Calculated properties

Calculations on the AsCu2NiS4 (100) surface (I-42m) (7.8 Å thick) with DFT-HSE06 yield a work function Φ of 5.22 eV. With r²SCAN+SOC, we obtain for the (110) surface of LaYInGa (P4mm) (7.8 Å film) a work function Φ of 3.48 eV. With r²SCAN+SOC, we obtain for the AlSb2Y6 (10-10) surface (P-62m) (21.2 Å thick) a work function Φ of 3.10 eV. With DFT-HSE06, we obtain for the Mo5Pt4 (110) surface (I4/mmm) (11.8 Å thick) a work function Φ of 4.51 eV. With SOGGA, we obtain for the Ir2La2P3Pt2 (100) surface (I-4m2) (4.1 Å thick) a work function Φ of 4.07 eV. Calculations on the S2Sc3Se2 (110) surface (C2/m) (7.0 Å thick) with WC yield a work function Φ of 4.00 eV. With DFT-r2SCAN, we obtain for the (001) surface of Cr2As (P4/nmm) (6.2 Å film) a work function Φ of 3.67 eV. With DFT-HSE06, we obtain for the (10-10) surface of Y3PtIn3Sn2 (P-62m) (13.0 Å film) a work function Φ of 3.56 eV.